Simulation summary

Task: estimate the r²SCAN+rVV10 with HSE06 band edges result for Fd-3m La2Zr2O7(110) on P42/ncm AuI(001).
Answer: VBO (film − the substrate) -1.59 eV and CBO (film − the substrate) 1.86 eV